Relaxed structures from a DFT study of these cases:
- tricarbonyl(trimethylenemethane)ruthenium adsorbed on a full inhibitor layer of diethyl sulfide (bound by Et2S → C2H5S* + C2H5*; 2.2 per nm²) on bare TiN(100)
- the reaction [C2H5S]* + Ru(tmm)(CO)3 → [C2H5S]Ru(tmm)(CO)2* + CO (Ru(tmm)(CO)3 = tricarbonyl(trimethylenemethane)ruthenium) at a full inhibitor layer of diethyl sulfide (bound by Et2S → C2H5S* + C2H5*; 2.2 per nm²) on bare TiN(100)
- the reaction Ru(tmm)(CO)3 → Ru(tmm)(CO)2* + CO* (Ru(tmm)(CO)3 = tricarbonyl(trimethylenemethane)ruthenium) at a full inhibitor layer of diethyl sulfide (bound by Et2S → C2H5S* + C2H5*; 2.2 per nm²) on bare TiN(100)
- tricarbonyl(trimethylenemethane)ruthenium adsorbed on a full inhibitor layer of diethyl sulfide (bound by Et2S → C2H5S* + C2H5*; 2.2 per nm²), less one molecule per cell, on bare TiN(100)
- the reaction Ru(tmm)(CO)3 → Ru(tmm)(CO)2* + CO* (Ru(tmm)(CO)3 = tricarbonyl(trimethylenemethane)ruthenium) at a full inhibitor layer of diethyl sulfide (bound by Et2S → C2H5S* + C2H5*; 2.2 per nm²), less one molecule per cell, on bare TiN(100)
- the reaction [C2H5S]* + Ru(tmm)(CO)3 → [C2H5S]Ru(tmm)(CO)2* + CO (Ru(tmm)(CO)3 = tricarbonyl(trimethylenemethane)ruthenium) at a full inhibitor layer of diethyl sulfide (bound by Et2S → C2H5S* + C2H5*; 2.2 per nm²), less one molecule per cell, on bare TiN(100)

They can include metastable forms and reference structures, such as a clean host or a free molecule. Learned potentials proposed many of the starting structures, and made any amorphous part.

A slab (C23H46N80O3RuS4Ti80), relaxed in r2SCAN+rVV10 with the first 80 atoms held:
237
Lattice="13.3585 0 0 0 13.3585 0 0 0 27.5" pbc="T T F"
N 0 0 6
N 6.679 0 6
Ti 4.676 0.668 6
Ti 11.355 0.668 6
N 2.672 1.336 6
N 9.351 1.336 6
Ti 0.668 2.004 6
Ti 7.347 2.004 6
N 5.343 2.672 6
N 12.023 2.672 6
Ti 3.34 3.34 6
Ti 10.019 3.34 6
N 1.336 4.008 6
N 8.015 4.008 6
Ti 6.011 4.676 6
Ti 12.691 4.676 6
N 4.008 5.343 6
N 10.687 5.343 6
Ti 2.004 6.011 6
Ti 8.683 6.011 6
N 0 6.679 6
N 6.679 6.679 6
Ti 4.676 7.347 6
Ti 11.355 7.347 6
N 2.672 8.015 6
N 9.351 8.015 6
Ti 0.668 8.683 6
Ti 7.347 8.683 6
N 5.343 9.351 6
N 12.023 9.351 6
Ti 3.34 10.019 6
Ti 10.019 10.019 6
N 1.336 10.687 6
N 8.015 10.687 6
Ti 6.011 11.355 6
Ti 12.691 11.355 6
N 4.008 12.023 6
N 10.687 12.023 6
Ti 2.004 12.691 6
Ti 8.683 12.691 6
Ti 0 0 8.112
Ti 6.679 0 8.112
N 4.676 0.668 8.112
N 11.355 0.668 8.112
Ti 2.672 1.336 8.112
Ti 9.351 1.336 8.112
N 0.668 2.004 8.112
N 7.347 2.004 8.112
Ti 5.343 2.672 8.112
Ti 12.023 2.672 8.112
N 3.34 3.34 8.112
N 10.019 3.34 8.112
Ti 1.336 4.008 8.112
Ti 8.015 4.008 8.112
N 6.011 4.676 8.112
N 12.691 4.676 8.112
Ti 4.008 5.343 8.112
Ti 10.687 5.343 8.112
N 2.004 6.011 8.112
N 8.683 6.011 8.112
Ti 0 6.679 8.112
Ti 6.679 6.679 8.112
N 4.676 7.347 8.112
N 11.355 7.347 8.112
Ti 2.672 8.015 8.112
Ti 9.351 8.015 8.112
N 0.668 8.683 8.112
N 7.347 8.683 8.112
Ti 5.343 9.351 8.112
Ti 12.023 9.351 8.112
N 3.34 10.019 8.112
N 10.019 10.019 8.112
Ti 1.336 10.687 8.112
Ti 8.015 10.687 8.112
N 6.011 11.355 8.112
N 12.691 11.355 8.112
Ti 4.008 12.023 8.112
Ti 10.687 12.023 8.112
N 2.004 12.691 8.112
N 8.683 12.691 8.112
Ti 4.698 0.64 10.23
Ti 11.354 0.669 10.218
N 2.676 1.331 10.237
N 9.34 1.333 10.245
Ti 0.644 1.993 10.205
Ti 7.316 1.984 10.221
Ti 3.361 3.344 10.207
Ti 10.054 3.354 10.228
N 1.332 4.015 10.24
N 8.021 4.002 10.237
Ti 6.003 4.691 10.218
Ti 12.65 4.673 10.23
N 10.694 5.348 10.243
Ti 2.034 6.037 10.23
Ti 8.728 6.007 10.221
N 0.007 6.674 10.248
N 6.689 6.687 10.247
Ti 4.653 7.34 10.237
Ti 11.364 7.353 10.248
N 2.678 8.023 10.245
N 9.353 8.016 10.244
Ti 0.68 8.68 10.232
Ti 7.348 8.707 10.235
Ti 3.346 10.016 10.24
Ti 10.015 10.011 10.231
N 1.336 10.684 10.25
Ti 12.686 11.342 10.237
Ti 6.006 11.382 10.244
N 4.003 12.021 10.242
N 10.674 12.02 10.246
Ti 2.012 12.677 10.227
Ti 8.632 12.664 10.228
N 6.675 0.004 10.251
N 5.34 2.673 10.269
N 12.024 2.664 10.266
N 4.011 5.341 10.261
N 12.025 9.347 10.265
N 5.345 9.353 10.253
N 8.006 10.682 10.263
N 13.354 13.352 10.265
Ti 2.672 1.319 12.222
Ti 9.336 1.324 12.24
N 0.717 2.03 12.24
N 3.284 3.308 12.246
Ti 1.338 4.008 12.213
Ti 8.042 4.006 12.219
Ti 9.362 8.016 12.24
Ti 10.679 12.004 12.236
N 11.289 0.632 12.274
N 7.345 2.041 12.311
N 10.025 3.315 12.348
N 6.069 4.692 12.271
N 8.698 6.008 12.318
Ti 0.004 6.683 12.251
Ti 6.698 6.673 12.276
N 4.69 7.332 12.35
N 0.694 8.664 12.305
N 7.352 8.662 12.323
Ti 5.345 9.339 12.267
N 3.337 10.031 12.314
N 10.01 10.015 12.338
Ti 1.321 10.692 12.257
N 1.981 12.699 12.335
N 8.673 12.691 12.321
Ti 13.335 0.034 12.37
N 4.663 0.678 12.355
Ti 12.033 2.631 12.368
Ti 5.326 2.736 12.356
N 12.701 4.664 12.379
Ti 4.025 5.32 12.373
N 2.01 6.004 12.388
N 11.367 7.349 12.393
N 5.991 11.369 12.365
N 12.688 11.381 12.353
Ti 6.655 0.033 12.516
Ti 10.695 5.328 12.522
Ti 2.686 7.998 12.51
Ti 12.038 9.366 12.478
Ti 8 10.683 12.503
Ti 3.993 12.013 12.533
S 12.938 1.417 14.539
H 8.785 1.516 14.483
O 6.912 6.557 14.547
H 4.665 9.648 14.477
C 6.865 0.467 14.616
S 4.677 4.152 14.58
C 2.95 8.281 14.62
H 2.393 0.462 14.749
H 2.725 2.757 14.734
C 10.444 5.268 14.664
H 0.056 6.903 14.731
C 3.727 12.101 14.656
H 6.238 1.342 14.828
H 8.634 4.036 14.839
S 12.396 9.787 14.82
H 1.824 5.098 14.89
H 9.964 6.217 14.941
H 2.155 8.974 14.924
H 9.729 9.247 14.917
S 7.761 10.629 14.861
H 2.97 11.349 14.916
H 4.112 0.842 15.032
H 10.148 3.151 14.999
H 5.063 7.998 15.001
H 8.881 13.172 15.028
H 11.108 13.288 15.017
C 8.284 0.724 15.079
H 11.45 5.284 15.099
H 2.735 7.314 15.089
C 4.311 8.782 15.064
H 4.669 11.764 15.107
C 3.329 0.101 15.204
C 9.663 4.099 15.238
H 6.442 12.981 15.171
C 3.187 3.492 15.4
H 11.187 7.826 15.543
C 11.731 0.59 15.628
C 8.887 9.403 15.597
C 6.959 6.351 15.686
H 8.342 8.465 15.721
C 2.166 4.55 15.774
C 13.247 7.257 15.76
C 12.136 8.28 15.828
H 8.35 1.108 16.105
H 11.076 1.353 16.055
H 0.834 7.665 16.11
H 4.323 9.175 16.089
H 1.295 4.082 16.241
H 3.128 0.093 16.284
H 3.527 2.942 16.281
H 9.55 4.137 16.328
H 13.071 12.384 16.286
H 12.993 6.38 16.361
H 2.58 5.287 16.463
C 12.438 13.16 16.718
H 10.081 10.742 16.791
H 12.033 8.629 16.857
C 9.39 9.91 16.94
H 4.333 6.996 17.132
H 13.059 0.458 17.329
O 6.781 3.02 17.433
H 6.072 8.771 17.422
H 11.705 12.674 17.367
C 6.882 4.157 17.461
Ru 6.994 6.076 17.549
H 9.911 9.121 17.487
H 8.558 10.263 17.551
C 8.889 6.235 17.805
C 4.818 6.445 17.928
O 10.009 6.379 17.991
C 6.498 8.16 18.208
H 4.295 5.57 18.295
C 5.712 7.128 18.809
H 7.281 8.621 18.798
C 6.427 6.281 19.713
H 5.928 5.409 20.116
H 7.205 6.714 20.329

A slab (C23H46N80O3RuS4Ti80), relaxed in r2SCAN+rVV10 with the first 80 atoms held:
237
Lattice="13.3585 0 0 0 13.3585 0 0 0 27.5" pbc="T T F"
N 0 0 6
N 6.679 0 6
Ti 4.676 0.668 6
Ti 11.355 0.668 6
N 2.672 1.336 6
N 9.351 1.336 6
Ti 0.668 2.004 6
Ti 7.347 2.004 6
N 5.343 2.672 6
N 12.023 2.672 6
Ti 3.34 3.34 6
Ti 10.019 3.34 6
N 1.336 4.008 6
N 8.015 4.008 6
Ti 6.011 4.676 6
Ti 12.691 4.676 6
N 4.008 5.343 6
N 10.687 5.343 6
Ti 2.004 6.011 6
Ti 8.683 6.011 6
N 0 6.679 6
N 6.679 6.679 6
Ti 4.676 7.347 6
Ti 11.355 7.347 6
N 2.672 8.015 6
N 9.351 8.015 6
Ti 0.668 8.683 6
Ti 7.347 8.683 6
N 5.343 9.351 6
N 12.023 9.351 6
Ti 3.34 10.019 6
Ti 10.019 10.019 6
N 1.336 10.687 6
N 8.015 10.687 6
Ti 6.011 11.355 6
Ti 12.691 11.355 6
N 4.008 12.023 6
N 10.687 12.023 6
Ti 2.004 12.691 6
Ti 8.683 12.691 6
Ti 0 0 8.112
Ti 6.679 0 8.112
N 4.676 0.668 8.112
N 11.355 0.668 8.112
Ti 2.672 1.336 8.112
Ti 9.351 1.336 8.112
N 0.668 2.004 8.112
N 7.347 2.004 8.112
Ti 5.343 2.672 8.112
Ti 12.023 2.672 8.112
N 3.34 3.34 8.112
N 10.019 3.34 8.112
Ti 1.336 4.008 8.112
Ti 8.015 4.008 8.112
N 6.011 4.676 8.112
N 12.691 4.676 8.112
Ti 4.008 5.343 8.112
Ti 10.687 5.343 8.112
N 2.004 6.011 8.112
N 8.683 6.011 8.112
Ti 0 6.679 8.112
Ti 6.679 6.679 8.112
N 4.676 7.347 8.112
N 11.355 7.347 8.112
Ti 2.672 8.015 8.112
Ti 9.351 8.015 8.112
N 0.668 8.683 8.112
N 7.347 8.683 8.112
Ti 5.343 9.351 8.112
Ti 12.023 9.351 8.112
N 3.34 10.019 8.112
N 10.019 10.019 8.112
Ti 1.336 10.687 8.112
Ti 8.015 10.687 8.112
N 6.011 11.355 8.112
N 12.691 11.355 8.112
Ti 4.008 12.023 8.112
Ti 10.687 12.023 8.112
N 2.004 12.691 8.112
N 8.683 12.691 8.112
N 6.675 -0.001 10.25
Ti 4.701 0.641 10.236
Ti 11.354 0.684 10.212
N 2.676 1.33 10.239
N 9.338 1.336 10.244
Ti 0.645 1.994 10.205
Ti 7.314 1.979 10.232
Ti 3.365 3.343 10.21
Ti 10.047 3.358 10.236
N 1.33 4.014 10.24
N 8.02 4.005 10.244
Ti 6.004 4.686 10.222
Ti 12.645 4.673 10.228
N 10.69 5.35 10.247
Ti 2.038 6.03 10.227
Ti 8.73 6.022 10.238
N 0.003 6.673 10.247
N 6.688 6.682 10.248
Ti 4.648 7.334 10.234
N 2.677 8.019 10.239
Ti 0.685 8.678 10.223
Ti 7.35 8.696 10.228
N 5.341 9.352 10.25
Ti 3.333 10.017 10.238
Ti 10.028 10.001 10.216
Ti 5.992 11.386 10.238
Ti 12.698 11.357 10.226
N 4 12.02 10.245
N 10.676 12.025 10.239
Ti 2.016 12.673 10.232
Ti 8.631 12.671 10.229
N -0.001 -0.001 10.262
N 5.341 2.671 10.272
N 12.022 2.67 10.265
N 4.012 5.337 10.263
Ti 11.346 7.351 10.253
N 9.35 8.023 10.272
N 12.033 9.348 10.259
N 1.333 10.684 10.258
N 8.007 10.682 10.267
Ti 2.672 1.32 12.224
Ti 9.327 1.321 12.241
N 0.716 2.032 12.241
N 3.283 3.307 12.248
Ti 1.336 4.006 12.212
Ti 8.04 4.004 12.231
Ti 0.003 6.68 12.243
Ti 10.687 12.016 12.215
N 11.289 0.64 12.267
N 6.066 4.688 12.275
N 8.696 6.015 12.342
Ti 6.697 6.671 12.282
N 4.682 7.328 12.347
Ti 9.352 8.069 12.338
N 0.703 8.644 12.272
N 7.305 8.66 12.272
Ti 5.328 9.341 12.253
N 3.332 10.029 12.317
N 10.07 10.043 12.271
Ti 1.307 10.686 12.283
N 12.681 11.4 12.328
N 1.978 12.697 12.345
Ti 13.338 0.044 12.366
N 4.665 0.674 12.362
N 7.338 2.027 12.351
Ti 12.027 2.64 12.366
Ti 5.327 2.723 12.363
N 10.021 3.321 12.358
N 12.7 4.669 12.373
Ti 4.025 5.312 12.378
N 2.008 5.999 12.39
N 11.367 7.361 12.396
Ti 12.042 9.377 12.423
Ti 8.004 10.669 12.4
N 5.996 11.349 12.375
N 8.68 12.672 12.355
Ti 6.661 0.008 12.525
Ti 10.69 5.349 12.534
Ti 2.683 7.987 12.508
Ti 3.986 12.013 12.537
S 12.921 1.437 14.538
O 6.896 6.579 14.543
H 4.657 9.624 14.482
H 9.022 0.764 14.576
S 4.67 4.15 14.59
C 2.911 8.296 14.62
S 8.301 9.616 14.625
C 6.933 0.109 14.653
H 2.659 2.831 14.724
C 10.532 5.294 14.682
H 0.318 7.516 14.72
S 12.73 9.724 14.728
C 3.735 12.128 14.662
H 2.291 0.394 14.789
H 3.987 0.908 14.946
H 8.63 4.234 14.882
H 1.847 5.196 14.949
H 2.138 9.031 14.879
H 3.015 11.347 14.94
H 11.022 0.037 15.003
H 7.861 2.027 15.033
H 10.053 3.2 14.993
H 10.142 6.278 14.98
H 5.013 7.975 15.039
H 10.293 10.916 14.977
H 7.051 12.421 14.959
H 6 0.466 15.099
C 8.088 0.966 15.136
H 11.55 5.219 15.086
H 2.653 7.362 15.133
C 4.276 8.774 15.078
H 4.698 11.845 15.106
C 3.274 0.116 15.194
C 9.667 4.186 15.258
H 11.99 7.507 15.27
C 3.159 3.53 15.404
C 12.943 8.028 15.367
C 11.69 0.644 15.623
C 9.434 10.655 15.605
C 6.989 6.461 15.69
C 2.188 4.622 15.817
H 8.903 11.573 15.865
H 11.086 1.431 16.08
H 4.276 9.182 16.098
H 8.363 0.798 16.185
H 12.928 12.331 16.227
H 3.151 0.135 16.285
H 3.481 2.945 16.269
H 1.312 4.181 16.3
H 9.583 4.218 16.352
H 2.651 5.329 16.508
H 10.415 8.993 16.563
C 12.362 13.146 16.682
C 0.069 8.002 16.806
C 9.914 9.92 16.842
H 1.026 8.517 16.907
H 0.195 6.969 17.141
H 4.363 7.092 17.174
H 13.045 0.385 17.288
H 11.61 12.708 17.344
H 6.074 8.908 17.394
H 10.626 10.53 17.403
O 6.88 3.188 17.536
C 6.971 4.326 17.525
H 12.704 8.486 17.463
H 9.074 9.671 17.493
Ru 7.055 6.244 17.562
C 8.953 6.431 17.785
C 4.877 6.567 17.969
O 10.074 6.573 17.957
C 6.519 8.328 18.192
H 4.381 5.688 18.363
C 5.768 7.289 18.823
H 7.295 8.82 18.765
C 6.517 6.476 19.731
H 6.045 5.601 20.16
H 7.294 6.94 20.326

A slab (C16H40N80S4Ti80), relaxed in r2SCAN+rVV10 with the first 80 atoms held:
220
Lattice="13.3585 0 0 0 13.3585 0 0 0 25" pbc="T T F"
N 0 0 6
N 6.679 0 6
Ti 4.676 0.668 6
Ti 11.355 0.668 6
N 2.672 1.336 6
N 9.351 1.336 6
Ti 0.668 2.004 6
Ti 7.347 2.004 6
N 5.343 2.672 6
N 12.023 2.672 6
Ti 3.34 3.34 6
Ti 10.019 3.34 6
N 1.336 4.008 6
N 8.015 4.008 6
Ti 6.011 4.676 6
Ti 12.691 4.676 6
N 4.008 5.343 6
N 10.687 5.343 6
Ti 2.004 6.011 6
Ti 8.683 6.011 6
N 0 6.679 6
N 6.679 6.679 6
Ti 4.676 7.347 6
Ti 11.355 7.347 6
N 2.672 8.015 6
N 9.351 8.015 6
Ti 0.668 8.683 6
Ti 7.347 8.683 6
N 5.343 9.351 6
N 12.023 9.351 6
Ti 3.34 10.019 6
Ti 10.019 10.019 6
N 1.336 10.687 6
N 8.015 10.687 6
Ti 6.011 11.355 6
Ti 12.691 11.355 6
N 4.008 12.023 6
N 10.687 12.023 6
Ti 2.004 12.691 6
Ti 8.683 12.691 6
Ti 0 0 8.112
Ti 6.679 0 8.112
N 4.676 0.668 8.112
N 11.355 0.668 8.112
Ti 2.672 1.336 8.112
Ti 9.351 1.336 8.112
N 0.668 2.004 8.112
N 7.347 2.004 8.112
Ti 5.343 2.672 8.112
Ti 12.023 2.672 8.112
N 3.34 3.34 8.112
N 10.019 3.34 8.112
Ti 1.336 4.008 8.112
Ti 8.015 4.008 8.112
N 6.011 4.676 8.112
N 12.691 4.676 8.112
Ti 4.008 5.343 8.112
Ti 10.687 5.343 8.112
N 2.004 6.011 8.112
N 8.683 6.011 8.112
Ti 0 6.679 8.112
Ti 6.679 6.679 8.112
N 4.676 7.347 8.112
N 11.355 7.347 8.112
Ti 2.672 8.015 8.112
Ti 9.351 8.015 8.112
N 0.668 8.683 8.112
N 7.347 8.683 8.112
Ti 5.343 9.351 8.112
Ti 12.023 9.351 8.112
N 3.34 10.019 8.112
N 10.019 10.019 8.112
Ti 1.336 10.687 8.112
Ti 8.015 10.687 8.112
N 6.011 11.355 8.112
N 12.691 11.355 8.112
Ti 4.008 12.023 8.112
Ti 10.687 12.023 8.112
N 2.004 12.691 8.112
N 8.683 12.691 8.112
Ti 4.702 0.642 10.238
Ti 11.355 0.686 10.212
N 2.676 1.329 10.241
N 9.339 1.336 10.245
Ti 0.645 1.994 10.207
Ti 7.317 1.981 10.234
Ti 3.362 3.34 10.21
Ti 10.045 3.358 10.239
N 1.329 4.014 10.242
N 8.022 4.006 10.245
Ti 6 4.667 10.209
Ti 12.642 4.674 10.231
Ti 2.035 6.027 10.225
Ti 8.744 6.019 10.232
N 0.003 6.673 10.249
N 6.687 6.681 10.239
Ti 4.631 7.338 10.217
N 2.674 8.019 10.24
Ti 0.689 8.677 10.223
Ti 7.358 8.711 10.214
N 5.339 9.353 10.245
Ti 3.33 10.02 10.239
Ti 10.032 9.999 10.217
Ti 5.988 11.386 10.236
Ti 12.701 11.359 10.227
N 3.999 12.02 10.246
N 10.677 12.027 10.24
Ti 2.016 12.672 10.235
Ti 8.63 12.671 10.229
N 0 0 10.263
N 6.675 0 10.251
N 5.34 2.666 10.272
N 12.022 2.671 10.268
N 4.011 5.334 10.259
N 10.692 5.351 10.251
Ti 11.345 7.353 10.256
N 9.35 8.024 10.276
N 12.035 9.349 10.26
N 1.332 10.684 10.263
N 8.008 10.686 10.268
Ti 2.675 1.318 12.226
Ti 9.325 1.324 12.243
N 0.716 2.031 12.244
Ti 1.337 4.005 12.214
Ti 8.04 4.012 12.237
Ti 0.006 6.679 12.245
Ti 6.688 6.674 12.209
Ti 5.326 9.339 12.248
Ti 10.686 12.02 12.214
N 11.289 0.642 12.266
N 3.285 3.307 12.254
N 6.071 4.698 12.262
N 4.69 7.32 12.32
N 0.71 8.638 12.271
N 7.292 8.65 12.251
N 3.335 10.023 12.325
N 10.076 10.047 12.272
Ti 1.304 10.681 12.298
N 12.679 11.404 12.323
Ti 13.338 0.044 12.368
N 4.665 0.672 12.368
N 7.338 2.027 12.353
Ti 12.027 2.642 12.373
Ti 5.331 2.723 12.366
N 10.021 3.324 12.37
N 12.699 4.67 12.383
Ti 4.027 5.309 12.373
N 2.011 5.996 12.391
N 8.676 6.027 12.359
N 11.366 7.365 12.396
Ti 9.345 8.07 12.363
Ti 12.041 9.379 12.417
Ti 8.004 10.664 12.389
N 5.998 11.344 12.376
N 1.978 12.695 12.351
N 8.681 12.672 12.358
Ti 6.663 0.006 12.525
Ti 10.687 5.351 12.543
Ti 2.692 7.983 12.514
Ti 3.988 12.006 12.546
S 12.913 1.43 14.539
H 4.847 9.47 14.516
H 8.998 0.825 14.586
S 4.744 4.164 14.568
C 3.031 8.23 14.62
S 8.322 9.474 14.565
C 6.935 0.088 14.655
C 10.473 5.348 14.681
H 0.439 7.56 14.692
S 12.813 9.75 14.704
C 3.747 12.08 14.669
H 2.284 0.326 14.839
H 2.733 2.854 14.771
H 8.437 4.548 14.779
H 5.134 7.756 14.927
H 2.326 9.022 14.909
H 3.041 11.283 14.938
H 7.093 12.4 14.949
H 10.99 0.051 14.958
H 3.973 0.859 14.983
H 1.935 5.21 15.047
H 10.223 6.382 14.953
H 10.321 10.737 15.008
H 5.99 0.403 15.108
H 7.792 2.033 15.067
H 9.71 3.355 15.088
H 11.457 5.129 15.118
H 2.714 7.317 15.135
C 4.441 8.591 15.056
H 4.717 11.798 15.098
C 3.274 0.053 15.228
C 8.058 0.978 15.151
C 9.428 4.398 15.246
H 12.108 7.518 15.233
C 13.052 8.055 15.337
C 3.263 3.543 15.437
C 11.655 0.642 15.597
C 9.449 10.458 15.608
C 2.321 4.641 15.899
H 8.913 11.368 15.888
H 11.053 1.435 16.048
H 4.51 8.903 16.105
H 8.345 0.796 16.195
H 12.87 12.316 16.207
H 3.168 0.053 16.32
H 3.617 2.953 16.283
H 9.254 4.532 16.321
H 1.471 4.205 16.43
H 10.385 8.754 16.545
H 2.825 5.346 16.562
C 12.293 13.123 16.66
C 0.173 8.032 16.778
C 9.891 9.683 16.835
H 1.118 8.565 16.885
H 0.32 7 17.109
H 12.958 0.349 17.298
H 11.52 12.674 17.289
H 12.796 8.5 17.434
H 10.6 10.272 17.423
H 9.037 9.434 17.466

A slab (C23H46N80O3RuS4Ti80), relaxed in r2SCAN+rVV10 with the first 80 atoms held:
237
Lattice="13.3585 0 0 0 13.3585 0 0 0 27.5" pbc="T T F"
N 0 0 6
N 6.679 0 6
Ti 4.676 0.668 6
Ti 11.355 0.668 6
N 2.672 1.336 6
N 9.351 1.336 6
Ti 0.668 2.004 6
Ti 7.347 2.004 6
N 5.343 2.672 6
N 12.023 2.672 6
Ti 3.34 3.34 6
Ti 10.019 3.34 6
N 1.336 4.008 6
N 8.015 4.008 6
Ti 6.011 4.676 6
Ti 12.691 4.676 6
N 4.008 5.343 6
N 10.687 5.343 6
Ti 2.004 6.011 6
Ti 8.683 6.011 6
N 0 6.679 6
N 6.679 6.679 6
Ti 4.676 7.347 6
Ti 11.355 7.347 6
N 2.672 8.015 6
N 9.351 8.015 6
Ti 0.668 8.683 6
Ti 7.347 8.683 6
N 5.343 9.351 6
N 12.023 9.351 6
Ti 3.34 10.019 6
Ti 10.019 10.019 6
N 1.336 10.687 6
N 8.015 10.687 6
Ti 6.011 11.355 6
Ti 12.691 11.355 6
N 4.008 12.023 6
N 10.687 12.023 6
Ti 2.004 12.691 6
Ti 8.683 12.691 6
Ti 0 0 8.112
Ti 6.679 0 8.112
N 4.676 0.668 8.112
N 11.355 0.668 8.112
Ti 2.672 1.336 8.112
Ti 9.351 1.336 8.112
N 0.668 2.004 8.112
N 7.347 2.004 8.112
Ti 5.343 2.672 8.112
Ti 12.023 2.672 8.112
N 3.34 3.34 8.112
N 10.019 3.34 8.112
Ti 1.336 4.008 8.112
Ti 8.015 4.008 8.112
N 6.011 4.676 8.112
N 12.691 4.676 8.112
Ti 4.008 5.343 8.112
Ti 10.687 5.343 8.112
N 2.004 6.011 8.112
N 8.683 6.011 8.112
Ti 0 6.679 8.112
Ti 6.679 6.679 8.112
N 4.676 7.347 8.112
N 11.355 7.347 8.112
Ti 2.672 8.015 8.112
Ti 9.351 8.015 8.112
N 0.668 8.683 8.112
N 7.347 8.683 8.112
Ti 5.343 9.351 8.112
Ti 12.023 9.351 8.112
N 3.34 10.019 8.112
N 10.019 10.019 8.112
Ti 1.336 10.687 8.112
Ti 8.015 10.687 8.112
N 6.011 11.355 8.112
N 12.691 11.355 8.112
Ti 4.008 12.023 8.112
Ti 10.687 12.023 8.112
N 2.004 12.691 8.112
N 8.683 12.691 8.112
Ti 4.698 0.622 10.222
Ti 11.354 0.675 10.216
N 2.68 1.334 10.236
N 9.346 1.336 10.246
Ti 0.651 1.997 10.208
Ti 7.333 1.979 10.217
N 5.345 2.671 10.246
Ti 3.356 3.354 10.213
Ti 10.049 3.362 10.237
N 1.334 4.016 10.243
N 8.017 4.005 10.249
Ti 6.003 4.714 10.245
Ti 12.654 4.668 10.234
N 10.691 5.349 10.241
Ti 2.04 6.035 10.229
Ti 8.707 6.012 10.249
N 0.003 6.673 10.248
N 6.683 6.685 10.23
Ti 11.35 7.349 10.244
N 2.673 8.023 10.24
Ti 0.674 8.679 10.227
Ti 3.344 10.015 10.233
Ti 10.011 10.008 10.214
N 1.336 10.685 10.245
Ti 12.69 11.346 10.219
Ti 6.012 11.374 10.239
N 4.006 12.014 10.246
N 10.677 12.021 10.246
Ti 2.015 12.682 10.224
Ti 8.637 12.668 10.223
N 6.679 13.357 10.246
N 12.023 2.665 10.273
N 4.01 5.342 10.272
Ti 4.657 7.327 10.256
N 9.346 8.015 10.252
Ti 7.334 8.681 10.252
N 5.341 9.349 10.259
N 12.023 9.347 10.257
N 8.004 10.679 10.262
N 13.357 13.357 10.259
Ti 2.681 1.32 12.229
Ti 9.335 1.33 12.246
N 0.727 2.028 12.241
Ti 5.345 2.701 12.248
Ti 1.349 4.004 12.228
Ti 8.031 4.006 12.237
Ti 13.352 6.684 12.239
Ti 1.32 10.693 12.246
Ti 10.687 12.008 12.238
N 11.288 0.629 12.267
N 4.677 0.667 12.325
N 7.349 2.031 12.305
N 3.332 3.313 12.283
N 8.71 6 12.346
Ti 6.678 6.66 12.328
Ti 9.356 8.028 12.264
N 0.674 8.67 12.307
N 7.328 8.684 12.31
Ti 5.333 9.346 12.27
N 3.331 10.036 12.317
N 10.026 10.014 12.267
N 12.7 11.388 12.305
N 1.979 12.697 12.317
N 8.679 12.687 12.311
Ti 13.345 0.031 12.366
Ti 12.039 2.626 12.378
N 10.023 3.323 12.388
N 6.03 4.655 12.355
N 12.707 4.66 12.37
Ti 4.008 5.323 12.441
N 1.994 6.012 12.363
N 4.661 7.344 12.365
N 11.368 7.365 12.383
N 6.008 11.351 12.41
Ti 6.674 -0.001 12.498
Ti 2.665 8.003 12.525
Ti 12.033 9.373 12.487
Ti 8.028 10.668 12.498
Ti 3.993 12.023 12.524
Ti 10.697 5.324 12.555
H 2.078 3.295 14.397
S 12.94 1.34 14.525
H 8.772 1.55 14.505
C 7.166 6.823 14.46
H 4.554 9.59 14.532
C 6.897 0.409 14.596
H 2.27 0.606 14.579
C 2.773 8.326 14.628
C 3.653 12.277 14.633
C 10.754 5.421 14.691
S 12.234 10.07 14.746
H 3.983 1.064 14.82
H 6.228 1.256 14.798
H 1.093 5.606 14.802
S 8.601 10.319 14.781
S 3.999 4.656 14.906
H 11.719 5.891 14.922
H 2.013 9.07 14.899
H 2.887 11.543 14.923
H 9.99 6.15 14.985
H 4.85 7.903 15.042
H 11.174 13.126 14.979
H 8.938 13.203 15.024
C 3.221 0.314 15.055
C 8.297 0.725 15.081
H 2.484 7.382 15.107
C 4.149 8.738 15.111
H 4.569 11.989 15.162
H 6.493 12.919 15.157
H 11.413 3.438 15.272
H 9.664 3.624 15.285
C 2.365 3.917 15.261
H 6.315 10.894 15.294
H 6.928 3.516 15.421
O 7.691 7.01 15.447
H 10.938 8.155 15.428
C 10.605 4.14 15.499
C 11.699 0.517 15.579
C 1.27 4.903 15.62
H 0.015 7.483 15.657
H 0.338 4.367 15.825
C 7.093 10.339 15.817
H 10.971 1.27 15.889
C 11.673 8.789 15.924
H 6.752 9.31 15.927
H 3.013 0.407 16.129
H 8.33 1.099 16.113
H 2.526 3.205 16.073
H 4.17 9.092 16.148
H 5.103 2.075 16.352
C 7.008 3.988 16.398
H 1.537 5.484 16.501
C 12.831 7.975 16.467
H 13.091 12.478 16.462
H 10.63 4.321 16.581
H 7.873 4.619 16.56
H 11.151 9.323 16.72
C 12.356 13.219 16.78
H 0.188 8.606 16.997
Ru 5.054 4.838 17.134
H 7.698 11.979 17.099
H 12.47 7.204 17.153
C 7.372 10.941 17.183
C 5.232 2.587 17.295
H 12.854 0.602 17.407
C 5.5 6.643 17.383
H 11.6 12.707 17.382
C 6.424 3.33 17.523
O 5.836 7.694 17.723
H 8.151 10.378 17.7
H 6.468 10.908 17.795
H 4.712 2.164 18.147
C 3.503 4.991 18.182
C 6.392 4.135 18.715
H 7.22 4.806 18.913
O 2.606 5.034 18.905
H 5.884 3.747 19.589
